Compound & Symmetry & System & Theory & Result \\
\hline
TiVO4 & Pmn21 & - & r²SCAN & density of states within about 0.4 eV of the Fermi level 0.282 states/eV per atom; spin polarisation near the Fermi level 99.88 %; largest spin moment on one atom 0.861 μB \\
Sn3Si5 & R3m & neutral Si vacancy (site 3 of 5), 32-atom cell & PBE & density of states within about 0.4 eV of the Fermi level 0.089 states/eV per atom \\
FeCo4ZnO8 & R3m & - & PBEsol & density of states within about 0.4 eV of the Fermi level 0.434 states/eV per atom; spin polarisation near the Fermi level -78.77 %; largest spin moment on one atom 2.246 μB; energy of mixing from Fe5ZnO8 and Co5ZnO8 in the F-43m structure 10.23 meV/atom \\
CuO (copper(II) oxide) & P4$_2$/mmc & N substituting for O, 1 in 16 & SCAN & density of states within about 0.4 eV of the Fermi level 0.527 states/eV per atom \\